Calculated properties

Task: estimate the DFT-HSE06 result for Mg$_{2}$Zn$_{2}$STe$_{2}$Se (Pm, monoclinic) (remark: doubtful: it includes the strain energy of another functional's geometry).
Answer: ΔH$_{mix}$ relative to Mg$_{2}$Zn$_{2}$STe$_{3}$ (Pmm2) and Mg$_{2}$Zn$_{2}$SSe$_{3}$ (Pmm2) 6.687 meV per atom

Task: estimate the DFT-HSE06 result for Mg2SSe2TeZn2 (Pmm2) (remark: doubtful: it includes the strain energy of another functional's geometry).
Answer: ΔH$_{mix}$ relative to Mg$_{2}$Zn$_{2}$STe$_{3}$ (Pmm2) and Mg$_{2}$Zn$_{2}$SSe$_{3}$ (Pmm2) 9.831 meV per atom